First-principles data

With PBEsol+D3(BJ), we obtain for the (11-20) face of ordered AlP0.5As0.25Sb0.25 (P3m1) (t_film = 4.0 Å) an IP of 5.64 eV. With TASK, we obtain for the (010) face of Hg3STe2 (Cmc21) (t_film = 7.7 Å) an IP of 5.25 eV. Calculations on the (100) face of AlCsCl4 (Pnma) (t_film = 17.5 Å) with PBEsol+D3 yield an IP of 7.00 eV. With DFT-r2SCAN, we obtain for the (100) face of K2CN2 (C2/m) (t_film = 5.4 Å) an IP of 2.68 eV.